According to LAK ΔSCF on r2SCAN geometries, a Zn atom (neighbours O at 2.02, 2.07, 2.10, 2.10, 2.22 and 2.36 Å; nearest metal Ga at 2.86 Å) in amorphous InGaZnO4 (defect-free, quenched sample 5) (remark: not checked against measurements; a learned potential made the glass) has an E_B(Zn 2p) − ⟨E_B(Zn 2p, defect-free film)⟩ of -0.10 eV.